r²SCAN with HSE06's shift predicts that amorphous 95SiO2·5MgO (remark: a learned potential made the glass) has a calculated Tauc gap of 7.61 eV and a refractive index at 633 nm of 1.469. r²SCAN with HSE06's shift predicts that amorphous 54.6GeO2·22.7TiO2·3.1Al2O3·19.6TeO2 (remark: a learned potential made the glass) has a calculated Tauc gap of 4.15 eV and a refractive index at 633 nm of 1.927. r²SCAN with HSE06's shift gives amorphous 53.2SiO2·40.4BaO·6.4Ta2O5 (remark: a learned potential made the glass) a calculated Tauc gap of 5.46 eV and a refractive index at 633 nm of 1.703. r²SCAN with HSE06's shift predicts that amorphous 86.3HfO2·5.3Al2O3·8.4MgO (remark: a learned potential made the glass) has a calculated Tauc gap of 5.53 eV and a refractive index at 633 nm of 2.047. r²SCAN with HSE06's shift gives a-Si0.67Zr0.24B0.09O1.521N0.29 (remark: a learned potential made the glass) a calculated Tauc gap of 4.72 eV and a refractive index at 633 nm of 1.743. r²SCAN with HSE06's shift predicts that a-Ge28Si24Se38S10 (remark: a learned potential made the glass; this method failed a lab check: Tauc gap, between like materials) has a calculated Tauc gap of 1.20 eV. r²SCAN with HSE06's shift predicts that amorphous 27.5B2O3·42ZnO·17.4Al2O3·13ZrO2 (remark: a learned potential made the glass) has a calculated Tauc gap of 5.29 eV and a refractive index at 633 nm of 1.741. r²SCAN with HSE06's shift predicts that amorphous 49.4HfO2·20.5Al2O3·30.1TiO2 (remark: a learned potential made the glass) has a calculated Tauc gap of 4.27 eV and a refractive index at 633 nm of 2.065. r²SCAN with HSE06's shift gives amorphous Sb32In20Ge8Te40 (remark: a learned potential made the glass; this method failed a lab check: Tauc gap, between like materials) a calculated Tauc gap of 0.329 eV. r²SCAN with HSE06's shift predicts that amorphous Al65Si35 oxynitride with 18% N (remark: a learned potential made the glass) has a calculated Tauc gap of 5.53 eV and a refractive index at 633 nm of 1.706. r²SCAN with HSE06's shift predicts that amorphous 64.8HfO2·9.9Al2O3·19.8ZrO2·5.5SiO2 (remark: a learned potential made the glass) has a calculated Tauc gap of 5.42 eV and a refractive index at 633 nm of 2.010. r²SCAN with HSE06's shift gives amorphous 37In2O3·39.7ZnO·15.1WO3·8.2SnO2 (remark: a learned potential made the glass) a calculated Tauc gap of 2.71 eV and a refractive index at 633 nm of 2.097. r²SCAN with HSE06's shift predicts that amorphous 75HfO2·25ZnO (remark: a learned potential made the glass) has a calculated Tauc gap of 5.32 eV and a refractive index at 633 nm of 2.069. r²SCAN with HSE06's shift gives a-Al0.54B0.46O1.265N0.156 (remark: a learned potential made the glass) a calculated Tauc gap of 5.69 eV and a refractive index at 633 nm of 1.647. r²SCAN with HSE06's shift gives a-La0.62Hf0.38O0.935N0.503 (remark: a learned potential made the glass) a calculated Tauc gap of 3.36 eV and a refractive index at 633 nm of 2.298. r²SCAN with HSE06's shift predicts that amorphous 47.1Al2O3·39.7CaO·13.2SiO2 (remark: a learned potential made the glass) has a calculated Tauc gap of 5.62 eV and a refractive index at 633 nm of 1.657. r²SCAN with HSE06's shift predicts that amorphous Ti87Ta8Ge5 oxide (remark: a learned potential made the glass) has a calculated Tauc gap of 4.04 eV and a refractive index at 633 nm of 2.388. r²SCAN with HSE06's shift gives amorphous 96.4HfO2·3.6Y2O3 (remark: a learned potential made the glass) a calculated Tauc gap of 5.49 eV and a refractive index at 633 nm of 2.095. r²SCAN with HSE06's shift gives a-Si0.91Mg0.09O1.228N0.454 (remark: a learned potential made the glass) a calculated Tauc gap of 5.35 eV and a refractive index at 633 nm of 1.655. r²SCAN with HSE06's shift gives amorphous 70.1SiO2·22.7B2O3·7.1Li2O (remark: a learned potential made the glass) a calculated Tauc gap of 7.85 eV and a refractive index at 633 nm of 1.479. r²SCAN with HSE06's shift predicts that amorphous 68.7SiO2·28.7MgO·2.6Al2O3 (remark: a learned potential made the glass) has a calculated Tauc gap of 6.36 eV and a refractive index at 633 nm of 1.543. r²SCAN with HSE06's shift predicts that amorphous 84Ta2O5·11.3BaO·4.7Nb2O5 (remark: a learned potential made the glass) has a calculated Tauc gap of 4.53 eV and a refractive index at 633 nm of 2.090. r²SCAN with HSE06's shift predicts that amorphous 63ZrO2·26HfO2·11GeO2 (remark: a learned potential made the glass) has a calculated Tauc gap of 5.17 eV and a refractive index at 633 nm of 2.127. r²SCAN with HSE06's shift gives amorphous 38.8Al2O3·45HfO2·16.3Sc2O3 (remark: a learned potential made the glass) a calculated Tauc gap of 5.76 eV and a refractive index at 633 nm of 1.905.